band alignment (HSE06, as a correction to r²SCAN+rVV10) run on Ga2MgSiN4 (Pmn2_1), (1 1 0) surface plane, against: InP (remark: about 0.6 eV more on a face of like energy) finished: HSE06 valence band offset (hole barrier) from InP at the most stable surface = 0.41 eV, barrier height min(Φe, Φh) from InP at the HSE06 level = 0.41 eV
band alignment (HSE06, as a correction to r²SCAN+U+rVV10) run on NiY2BaO5 (Immm), (0 1 3) surface plane (remark: from the mean of two faces 0.6 eV apart; about 1.0 eV more on a face of like energy) finished: HSE06 valence band offset (hole barrier) from InP at the most stable surface = -0.48 eV